| formula | space group | system | functional | remark | E_f [eV per atom] |
|---|---|---|---|---|---|
| Bi₃Sb₃Se₈S | - | nanosheet | LAK | doubtful: it includes the strain energy of another functional's geometry | -0.25 |
| Na3I2Br | P-6m2 | - | DFT-PBEsol | - | -1.47 |
| rhombohedral ordered Cd₀.₅Hg₀.₅Se₀.₂₅Te₀.₇₅ | R3m | - | DFT-PBE | - | -0.32 |
| Hf2N2S | P63/mmc | - | DFT-PBE | - | -1.78 |